Calculated properties

r²SCAN run on RuAsTe (100) surface in P21/c, Te-terminated, with Ru beneath, from the bulk band edges finished: ionization energy = 5.13 eV
r2SCAN+rVV10 with HSE06 band edges run on rock-salt PbTe in Fm-3m, substitutional Co on the Pb site finished: zero phonon line (hole capture at charge -1) = 0.83 eV, relaxation energy (hole capture at charge -1) = 0.52 eV
HSE run on SrNi(CN)4·5H2O (11-2) surface in C2/m, SrN2H2-terminated, with C2N2H3O2 beneath, from the bulk band edges finished: ionization energy = 7.48 eV
r²SCAN run on orthorhombic Y2TiO5 in Pnma, neutral O vacancy, site 4c at 0.27 0.25 0.38, O-rich finished: formation energy = 5.92 eV
HSE run on SrZnO2 in Pnma, N on O's site, site 4c at 0.26 0.25 0.46 finished: emission width at 300 K (hole capture at charge -1) = 0.57 eV
HSE run on Ba2(NO3)(OH)3 (10-11) surface in P-62m, terminated by a half-occupied layer of OH, with Ba beneath, from the bulk band edges finished: electron affinity = 1.40 eV
HSE run on Sm3MnGaS7 (11-20) surface in P63, Sm-terminated, with SmS2 beneath, from the bulk band edges (remark: 4f levels left out) finished: ionization energy = 4.62 eV
r²SCAN run on ScAuSi in P-6m2, neutral Au vacancy defect, at the Au-rich extreme finished: formation energy = 2.01 eV